{"compound": "NiAuPb2", "space_group": "P-3m1, No. 164", "system": "(10-10)-plane biaxial strain: -1.2%", "method": "PBEsol", "remark": "without LO-TO splitting", "highest-frequency Γ mode without LO–TO splitting [cm^-1]": 215}
{"compound": "Ag3BiSe4", "space_group": "P-43m, No. 215", "method": "MS2", "mean atomic volume [Å3/atom]": 27.8}